| crystal | system | functional | remark | enthalpy at 298 K relative to the separated reactants [kJ/mol] |
|---|---|---|---|---|
| intermediate of the gas-phase ligand exchange Ta((CH3)3CN)(N(CH3)2)3 + BH3 → TaH((CH3)3CN)(N(CH3)2)2 + BH2N(CH3)2 | on the singlet surface, new bonds made with the old ones still present | PW6B95-D3(BJ)//ωB97X-D3(BJ) | not checked against measurements | -194.9 |
| reactant complex of the gas-phase abstraction Co(Me-amd)2 + OH → Co(CH3NC(CH3)NCH2)(Me-amd) + H2O | triplet; Me-amd: N,N'-dimethylacetamidinate | r²SCAN-D4//ωB97X-D3(BJ) (ωB97X-V for some structures) | not checked against measurements | -242.7 |
| reactant complex of the gas-phase protolysis ScCp2Cl + CH3OH → Sc(CH3O)CpCl + CpH | in the singlet electronic state | r²SCAN-D4//ωB97X-D3(BJ) | not checked against measurements | -79.2 |
| the product complex of the gas-phase ligand exchange TiF4 + SiCl(CH3)3 → TiClF3 + SiF(CH3)3 | singlet | PBE0-D3(BJ)//ωB97X-D3(BJ) | not checked against measurements | -37.9 |